Computed values

vacuum-separated ZrO2 (101) slab containing 8 cation planes and constructed from the non-centrosymmetric orthorhombic structure (space group Pca2_1), polar c direction, ε∥ = -1.5% (biaxial), each 36 Å² cell carrying 1 extra OH⁻ on its positive surface and 1 extra H⁺ on its negative surface / LDA on r2SCAN+rVV10 geometries (remark: not checked against measurements; the bare film is only metastable) / formation energy per pair of surface charges from the clean film and H2O (negative when energetically favoured) -3.735 eV
freestanding (110)-oriented tetragonal Hf0.5Zr0.5O2 (P42/nmc) thin film with a thickness of 6 cation layers, Miller indices referred to a 3.6 × 3.6 × 5.2 Å cell, alternating Hf and Zr planes, 2 O each replaced by 2 F per surface per 26 Å² cell / r2SCAN+rVV10 (remark: not checked against measurements; the bare film is only metastable; it may have no barrier to the lower form; only metastable) / ΔE_rxn per O exchanged for 2 F (clean-slab reference, HF consumed, H2O formed, negative if favored) -2.913 eV / ionization potential change ΔI compared with the bare slab (bulk valence band top to vacuum level, both faces averaged) 0.15 eV
vacuum-separated HfO2 (011) slab containing 4 cation planes and constructed from the non-centrosymmetric orthorhombic structure (space group Pca2_1), polarization along c, 1 OH⁻ adsorbed on the positive surface and 1 H⁺ on the negative surface per 37 Å² cell / r2SCAN+rVV10 (remark: not checked against measurements; the bare film is only metastable) / formation energy per pair of surface charges from the clean film and H2O (negative when energetically favoured) -3.549 eV